{"formula": "Ca2SeTe", "sg": "R-3m", "case": "(11-20) surface, 8.7 Å film", "xc": "DFT (LDA)", "electron affinity [eV]": 2.56}
{"formula": "MgCdSe2", "sg": "P3m1, #156", "case": "(11-20) slab, 4.3 Å thick", "xc": "HSE06@PBE", "electron affinity [eV]": 3.40}
{"formula": "GaAlP2", "sg": "P3m1, #156", "case": "(11-20) slab, 5.8 Å thick", "xc": "DFT-PBEsol", "electron affinity [eV]": 4.55}
{"formula": "Sr2PbO4-type Cd2SnO4", "case": "(010) slab, 10.0 Å thick", "xc": "DFT-PBEsol", "electron affinity [eV]": 5.28}
{"formula": "SnGeSe4", "sg": "P2/m, #10", "case": "nanosheet, 1-layer", "xc": "optB86b-vdW", "electron affinity [eV]": 5.66}
{"formula": "BiOBr", "case": "nanosheet", "xc": "DFT-PBE", "electron affinity [eV]": 5.11}
{"formula": "Cs2Ga2Br3Cl3", "sg": "Fmm2, #42", "case": "(110) slab, 11.3 Å thick", "xc": "DFT (r2SCAN)", "electron affinity [eV]": 4.62}
{"formula": "SnGeSe2", "sg": "P21/m", "case": "sheet, 1 layer", "xc": "rev-vdW-DF2", "electron affinity [eV]": 4.12}